- LaScPt2Al (space group I-4m2, #119): DFT (r2SCAN) La 5d orbital occupancy per atom 2.0, centroid of the occupied La 5d PDOS (EF = 0) -2.64 eV, La 4f orbital occupancy per atom 0.2, centroid of the occupied La 4f PDOS (EF = 0) -2.18 eV, Sc 3d orbital occupancy per atom 1.8, centroid of the occupied Sc 3d PDOS (EF = 0) -2.69 eV
- La2ThSe5 (space group Pnma, #62): r2SCAN+rVV10 La 5d orbital occupancy per atom 1.8, La 4f orbital occupancy per atom 0.2, occupied La 4f band center relative to the valence band maximum -1.54 eV, Th 6d orbital occupancy per atom 2.3, Th 5f orbital occupancy per atom 0.6, occupied Th 5f band center relative to the valence band maximum -1.43 eV
- Ni2Te3O8 (space group C2/c, #15): r2SCAN+U O 2p orbital occupancy per atom 5.1, occupied O 2p band center relative to the valence band maximum -3.13 eV
- Y3AuAl3Sn2 (space group P-62m): DFT (r2SCAN) Y 4d orbital occupancy per atom 2.2, centroid of the occupied Y 4d PDOS (EF = 0) -2.52 eV, Au 5d orbital occupancy per atom 9.5, centroid of the occupied Au 5d PDOS (EF = 0) -6.05 eV, Al 3p orbital occupancy per atom 2.3, centroid of the occupied Al 3p PDOS (EF = 0) -3.66 eV
- Ti4AlCO2 (space group P63/mmc, #194): DFT (r2SCAN) Ti 3d orbital occupancy per atom 2.7, centroid of the occupied Ti 3d PDOS (EF = 0) -2.72 eV, Al 3p orbital occupancy per atom 2.3, centroid of the occupied Al 3p PDOS (EF = 0) -2.97 eV, C 2p orbital occupancy per atom 3.3, centroid of the occupied C 2p PDOS (EF = 0) -4.22 eV
- CsKCa2Bi2 (space group P4mm, #99): r2SCAN+rVV10 Cs 5p orbital occupancy per atom 6.0, occupied Cs 5p band center relative to the valence band maximum -8.90 eV, K 3p orbital occupancy per atom 6.0, occupied K 3p band center relative to the valence band maximum -14.74 eV, Bi 6s orbital occupancy per atom 1.8, occupied Bi 6s band center relative to the valence band maximum -9.19 eV
- Y3Rh4In (space group P4/mmm): DFT (r2SCAN) In 5p orbital occupancy per atom 2.1, centroid of the occupied In 5p PDOS (EF = 0) -3.18 eV
- Th2TaNbN6 (space group P21/c, #14): DFT (r2SCAN) Th 6d orbital occupancy per atom 1.5, occupied Th 6d band center relative to the valence band maximum -3.24 eV, Th 5f orbital occupancy per atom 0.6, occupied Th 5f band center relative to the valence band maximum -1.93 eV, Ta 5d orbital occupancy per atom 2.5, occupied Ta 5d band center relative to the valence band maximum -3.74 eV
- V3Rh4Ga (space group P21, #4): DFT (r2SCAN) Ga 4p orbital occupancy per atom 2.4, centroid of the occupied Ga 4p PDOS (EF = 0) -3.97 eV
- C2H6BiN9OS (space group P-1, #2): r2SCAN+rVV10 O 2p orbital occupancy per atom 4.8, occupied O 2p band center relative to the valence band maximum -3.56 eV, N 2p orbital occupancy per atom 3.2, occupied N 2p band center relative to the valence band maximum -4.61 eV, H 1s orbital occupancy per atom 0.6, occupied H 1s band center relative to the valence band maximum -5.61 eV
- MnInCl2F (space group P4/mmm, #123): r2SCAN+U Mn 3d orbital occupancy per atom 5.2, occupied Mn 3d band center relative to the valence band maximum -3.16 eV, In 5s orbital occupancy per atom 1.9, occupied In 5s band center relative to the valence band maximum -2.34 eV, In 5p orbital occupancy per atom 0.6, occupied In 5p band center relative to the valence band maximum -3.57 eV
- BaNdMn2O6 (space group P4/mmm, #123): r2SCAN+U O 2p orbital occupancy per atom 5.1, centroid of the occupied O 2p PDOS (EF = 0) -3.35 eV